## Al3Au2PtZr2Hf (space group Amm2, #38)
DFT (r2SCAN) results
computed VBM–CBM gap: 0.00 eV

## AmO8I2 (space group P21/c, #14)
hybrid DFT (HSE06) results
computed VBM–CBM gap: 2.96 eV